First-principles data

harmonic transition-state theory on r2SCAN+rVV10//rev-vdW-DF2 predicts that the surface reaction CH3OH_ads → CH3O_ads + H_ads on Mo(321) with 7.2 × 10¹⁴ cm⁻² of preadsorbed Cl (surface cell area 1.11 nm²) (remark: the same calculation in rev-vdW-DF2 missed its lab check on clean surfaces' barriers) has a log10(k1/s⁻¹), forward step, T = 200 °C of 11.1, a log10(k1/s⁻¹), forward step, T = 300 °C of 11.4, a log10(k1/s⁻¹), forward step, T = 400 °C of 11.7 and a log10 of the reverse rate coefficient in s⁻¹ per surface site at 300 °C, for unit coverages of the reacting species of -1.0. harmonic transition-state theory on r2SCAN+rVV10//rev-vdW-DF2 predicts that H loss from cyclo[C(CH)CHCHCHCH]* to the surface, giving cyclo[C(C)CHCHCHCH]* + H*, on Rh(100) (remark: the same calculation in rev-vdW-DF2 missed its lab check on barriers) has a log10(k1/s⁻¹), forward step, T = 200 °C of 8.9, a log10(k1/s⁻¹), forward step, T = 300 °C of 9.7, a log10(k1/s⁻¹), forward step, T = 400 °C of 10.3 and a log10 of the reverse rate coefficient in s⁻¹ per surface site at 300 °C, for unit coverages of the reacting species of 6.9. harmonic transition-state theory on r2SCAN+rVV10//rev-vdW-DF2 predicts that the elementary step CH2C(CH)NCCHN* → CH2C(C)NCCHN* + H* at the Co/Si-terminated (110) surface of CoSi2 (remark: the same calculation in rev-vdW-DF2 missed its lab check on barriers) has a log10(k1/s⁻¹), forward step, T = 200 °C of -1.5, a log10(k1/s⁻¹), forward step, T = 300 °C of 1.2, a log10(k1/s⁻¹), forward step, T = 400 °C of 3.1 and a log10 of the reverse rate coefficient in s⁻¹ per surface site at 300 °C, for unit coverages of the reacting species of 7.7. harmonic transition-state theory on optB88-vdW//rev-vdW-DF2 predicts that the reaction Hf(CH3)(NH3)Cp2* → Hf(NH3)Cp2* + CH3* on Hf/N-terminated HfN(100) (remark: the same calculation in rev-vdW-DF2 missed its lab check on barriers; only an estimate, as no saddle converged) has a log10(k1/s⁻¹), forward step, T = 200 °C of 8.1, a log10(k1/s⁻¹), forward step, T = 300 °C of 8.9, a log10(k1/s⁻¹), forward step, T = 400 °C of 9.6 and a log10 of the reverse rate coefficient in s⁻¹ per surface site at 300 °C, for unit coverages of the reacting species of -1.9. harmonic transition-state theory on optB88-vdW//rev-vdW-DF2 predicts that the reaction SiIN(CH3)2* → N(CH3)2* + SiI* on Mo/Si-terminated tetragonal MoSi2(110) (remark: the same calculation in rev-vdW-DF2 missed its lab check on barriers; an adsorbate has partly split) has a log10(k1/s⁻¹), forward step, T = 200 °C of 3.5, a log10(k1/s⁻¹), forward step, T = 300 °C of 5.3 and a log10(k1/s⁻¹), forward step, T = 400 °C of 6.5. harmonic transition-state theory on r2SCAN+rVV10//rev-vdW-DF2 predicts that the reaction Sc(acac)3* → Sc(CH3C(O)CHC(CH2)O)(acac)2* + H* on Sc/Si-terminated ScSi(010) (axes c < a < b) (acac: acetylacetonate) (remark: the same calculation in rev-vdW-DF2 missed its lab check on barriers) has a log10(k1/s⁻¹), forward step, T = 200 °C of 6.8, a log10(k1/s⁻¹), forward step, T = 300 °C of 8.0, a log10(k1/s⁻¹), forward step, T = 400 °C of 8.8, a log10 of the reverse rate coefficient in s⁻¹ per surface site at 300 °C, for unit coverages of the reacting species of 2.9 and a log10 of the reaction probability per incident gas molecule at 300 °C of 0.0. harmonic transition-state theory on r2SCAN+rVV10//rev-vdW-DF2 predicts that the reaction Ni(CH2CHCH2)(Cp)* → Ni(CH2CHCH2)* + (Cp)* on Al/Ni-terminated NiAl(110) precovered with 4.3 C2H5 per nm² (0.94 nm² cell) (remark: the same calculation in rev-vdW-DF2 missed its lab check on clean surfaces' barriers; the layer rearranges into a higher form than its reference, and a lower one may exist; a lower path, on which other bonds change too, may exist; a lower path may have been missed; only an estimate, as no saddle converged; may be too fast, as any rise to the separated fragments isn't counted) has a log10(k1/s⁻¹), forward step, T = 200 °C of -10.6, a log10(k1/s⁻¹), forward step, T = 300 °C of -6.6, a log10(k1/s⁻¹), forward step, T = 400 °C of -3.8 and a log10 of the probability of reaction per impinging gas molecule at 300 °C, provided the layer does not block it of -18.0. harmonic transition-state theory on r2SCAN+rVV10//rev-vdW-DF2 predicts that the reaction CH3CH2CH2* → CH3CH2CH* + H* on Al/Cu-terminated θ-CuAl2(101) (remark: the same calculation in rev-vdW-DF2 missed its lab check on barriers) has a log10(k1/s⁻¹), forward step, T = 200 °C of 0.8, a log10(k1/s⁻¹), forward step, T = 300 °C of 2.9, a log10(k1/s⁻¹), forward step, T = 400 °C of 4.4 and a log10 of the reverse rate coefficient in s⁻¹ per surface site at 300 °C, for unit coverages of the reacting species of 6.4. harmonic transition-state theory on optB88-vdW//rev-vdW-DF2 predicts that the elementary step C2H5* + O* → CH3CH* + OH* on Ir(100) (remark: the same calculation in rev-vdW-DF2 missed its lab check on barriers) has a log10(kf/s⁻¹) at 200 °C, per site at unit coverages of 6.2, a log10(kf/s⁻¹) at 300 °C, per site at unit coverages of 7.3, a log10(kf/s⁻¹) at 400 °C, per site at unit coverages of 8.0 and a log10 of the reverse rate coefficient in s⁻¹ per surface site at 300 °C, for unit coverages of the reacting species of 3.9. harmonic transition-state theory on rev-vdW-DF2 predicts that the reaction Ni(acac)2* → Ni(CH3C(O)CHC(CH2)O)(acac)* + H* on Ni/Si-terminated NiSi(111) precovered with 2.6 N(CH3)2 per nm² (1.54 nm² cell, acac: acetylacetonate) (remark: this method missed its lab check on clean surfaces' barriers; the layer rearranges into a higher form than its reference, and a lower one may exist; an adsorbed state may be short-lived; a lower path, on which other bonds change too, may exist; only an estimate, as no saddle converged; may be too fast, as any rise to the separated fragments isn't counted) has a log10(k1/s⁻¹), forward step, T = 200 °C of -1.1, a log10(k1/s⁻¹), forward step, T = 300 °C of 1.4 and a log10(k1/s⁻¹), forward step, T = 400 °C of 3.2. harmonic transition-state theory on RPBE//rev-vdW-DF2 gives Ta(CH3)3Cl2(a) → Ta(CH3)3Cl(a) + Cl(a) on Si-terminated TaSi2(10-12) predosed to a coverage of 13.8 H atoms/nm² (surface cell area 1.53 nm²) (remark: the surface itself rearranges; may be too fast, as any rise to the separated fragments isn't counted; the reactant is unbound in this method, so this means little) a log10(k1/s⁻¹), forward step, T = 200 °C of -1.3, a log10(k1/s⁻¹), forward step, T = 300 °C of 0.9 and a log10(k1/s⁻¹), forward step, T = 400 °C of 2.6. harmonic transition-state theory on rev-vdW-DF2 predicts that the reaction SiH3Cl* → SiH3* + Cl* on Si-terminated PtSi(011) (axes b < a < c) precovered with 6.3 Cl per nm² (surface cell area 1.58 nm²) (remark: this method missed its lab check on clean surfaces' barriers; the surface itself rearranges) has a log10(k1/s⁻¹), forward step, T = 200 °C of -8.4, a log10(k1/s⁻¹), forward step, T = 300 °C of -5.0, a log10(k1/s⁻¹), forward step, T = 400 °C of -2.5 and a log10 of the probability of reaction per impinging gas molecule at 300 °C, provided the layer does not block it of -18.6. harmonic transition-state theory on RPBE//rev-vdW-DF2 predicts that the reaction Ni(CH3)Cl* → NiCl* + CH3* on Al-terminated Ni2Al3(10-11) (remark: the saddle has no imaginary mode on a rigid slab) has a log10(k1/s⁻¹), forward step, T = 200 °C of 10.2, a log10(k1/s⁻¹), forward step, T = 300 °C of 10.6, a log10(k1/s⁻¹), forward step, T = 400 °C of 10.9 and a log10 of the reverse rate coefficient in s⁻¹ per surface site at 300 °C, for unit coverages of the reacting species of 6.6. harmonic transition-state theory on optB88-vdW//rev-vdW-DF2 gives scission of surface-bound CCO into surface-bound CO and a carbon adatom on the Al/Ru termination of RuAl(110) (remark: the same calculation in rev-vdW-DF2 missed its lab check on barriers) a log10(k1/s⁻¹), forward step, T = 200 °C of 8.5, a log10(k1/s⁻¹), forward step, T = 300 °C of 9.3, a log10(k1/s⁻¹), forward step, T = 400 °C of 9.9 and a log10 of the reverse rate coefficient in s⁻¹ per surface site at 300 °C, for unit coverages of the reacting species of -0.9. harmonic transition-state theory on rev-vdW-DF2 gives the reaction COOH* → CO2* + H* on Si/Ti-terminated Ti5Si3(0001) (remark: this method missed its lab check on barriers; the program warned about an electronic state) a log10(k1/s⁻¹), forward step, T = 200 °C of 6.3, a log10(k1/s⁻¹), forward step, T = 300 °C of 7.5, a log10(k1/s⁻¹), forward step, T = 400 °C of 8.3 and a log10 of the reverse rate coefficient in s⁻¹ per surface site at 300 °C, for unit coverages of the reacting species of -7.1. harmonic transition-state theory on RPBE//rev-vdW-DF2 gives the reaction Ru(acac)2(CO)2* + H* → Ru(acac)(CO)2* + Hacac* on Ru(0001) (Hacac: acetylacetone (enol), acac: acetylacetonate) (remark: a lower path, on which other bonds change too, may exist; an H atom lies under the surface at this top, so a lower path may exist; only an estimate, as no saddle converged) a log10(kf/s⁻¹) at 200 °C, per site at unit coverages of 4.5, a log10(kf/s⁻¹) at 300 °C, per site at unit coverages of 6.3 and a log10(kf/s⁻¹) at 400 °C, per site at unit coverages of 7.5. harmonic transition-state theory on rev-vdW-DF2 predicts that the reaction SiCl* + H* → HCl* + Si* on Ni-terminated δ-Ni2Si(100) (axes b < a < c) precovered with 15.3 Si per nm² (1.05 nm² cell) (remark: this method missed its lab check on clean surfaces' barriers; the surface itself rearranges; the barrier may be too high, as the path starts above the reactants' lowest state) has a log10(kf/s⁻¹) at 200 °C, per site at unit coverages of -4.3, a log10(kf/s⁻¹) at 300 °C, per site at unit coverages of -1.2 and a log10(kf/s⁻¹) at 400 °C, per site at unit coverages of 1.0. harmonic transition-state theory on rev-vdW-DF2 gives CH2CCH(ads) → CH2CC(ads) + H(ads) on Al/Cu-terminated η2-CuAl(001) in the b < c < a axis setting (remark: this method missed its lab check on barriers) a log10(k1/s⁻¹), forward step, T = 200 °C of 1.2, a log10(k1/s⁻¹), forward step, T = 300 °C of 3.3, a log10(k1/s⁻¹), forward step, T = 400 °C of 4.8 and a log10 of the reverse rate coefficient in s⁻¹ per surface site at 300 °C, for unit coverages of the reacting species of 7.2. harmonic transition-state theory on r2SCAN+rVV10//rev-vdW-DF2 gives SiCl4(a) → SiCl3(a) + Cl(a) on Si-terminated Mo3Si(110) predosed to a coverage of 8.9 C atoms/nm² (surface cell area 1.35 nm²) (remark: the same calculation in rev-vdW-DF2 missed its lab check on clean surfaces' barriers; the surface itself rearranges; may include a further rebuilding of the surface; a lower path may have been missed) a log10(k1/s⁻¹), forward step, T = 200 °C of 5.6, a log10(k1/s⁻¹), forward step, T = 300 °C of 6.8, a log10(k1/s⁻¹), forward step, T = 400 °C of 7.6 and a log10 of the probability of reaction per impinging gas molecule at 300 °C, provided the layer does not block it of -5.0. harmonic transition-state theory on RPBE//rev-vdW-DF2 gives the reaction Si3H8* → SiH3SiH2* + SiH3* on Si-terminated IrSi(011) (axes b < a < c) precovered with 5.1 F per nm² (surface cell area 1.57 nm²) (remark: an adsorbed state may be short-lived; it may split as it lands; the surface itself rearranges; only an estimate, as no saddle converged; further bonds break past the saddle; the reactant is unbound in this method, so this means little) a log10(k1/s⁻¹), forward step, T = 200 °C of 5.6, a log10(k1/s⁻¹), forward step, T = 300 °C of 6.7 and a log10(k1/s⁻¹), forward step, T = 400 °C of 7.4. harmonic transition-state theory on optB88-vdW//rev-vdW-DF2 predicts that SiHCl3* → SiHCl2* + Cl* on Co/Si-terminated CoSi(100) with 1.9 EtCp/nm² preadsorbed (surface cell area 1.56 nm²) (remark: the same calculation in rev-vdW-DF2 missed its lab check on clean surfaces' barriers; it may split as it lands; DFT didn't follow the whole path) has a log10(k1/s⁻¹), forward step, T = 200 °C of 9.7, a log10(k1/s⁻¹), forward step, T = 300 °C of 10.2 and a log10(k1/s⁻¹), forward step, T = 400 °C of 10.5. harmonic transition-state theory on optB88-vdW//rev-vdW-DF2 predicts that the reaction Co(CH3CH(CH3)NCHCHNC(CH3)CH3)(iPr-dad)* → Co(iPr-dad)* + CH3CH(CH3)NCHCHNC(CH3)CH3* on Al/Co-terminated CoAl(110) (iPr-dad: 1,4-diisopropyl-1,4-diazabutadiene) (remark: the same calculation in rev-vdW-DF2 missed its lab check on barriers; the program warned about an electronic state; the barrier may be far too high, as the path may not begin at the reactant's lowest pose) has a log10(k1/s⁻¹), forward step, T = 200 °C of 3.2, a log10(k1/s⁻¹), forward step, T = 300 °C of 4.9 and a log10(k1/s⁻¹), forward step, T = 400 °C of 6.2. harmonic transition-state theory on rev-vdW-DF2 gives the reaction Ni(CH2CHCH2)(Cp)* → Ni(CH2CCH2)(Cp)* + H* on Si-terminated NiSi2(111) precovered with 7.8 Cl per nm² (surface cell area 1.15 nm²) (remark: this method missed its lab check on clean surfaces' barriers; the surface itself rearranges; the layer rearranges into a higher form than its reference, and a lower one may exist; may be too fast, as any rise to the separated fragments isn't counted) a log10(k1/s⁻¹), forward step, T = 200 °C of -18.4, a log10(k1/s⁻¹), forward step, T = 300 °C of -13.1, a log10(k1/s⁻¹), forward step, T = 400 °C of -9.4 and a log10 of the probability of reaction per impinging gas molecule at 300 °C, provided the layer does not block it of -24.7. harmonic transition-state theory on RPBE//rev-vdW-DF2 gives the reaction Al(N(CH3)2)2F* → Al(N(CH3)2)2* + F* on Al-terminated D023-ZrAl3(110) a log10(k1/s⁻¹), forward step, T = 200 °C of 8.1, a log10(k1/s⁻¹), forward step, T = 300 °C of 9.0, a log10(k1/s⁻¹), forward step, T = 400 °C of 9.6, a log10 of the reverse rate coefficient in s⁻¹ per surface site at 300 °C, for unit coverages of the reacting species of 10.2 and a log10 of the reaction probability per incident gas molecule at 300 °C of 0.0.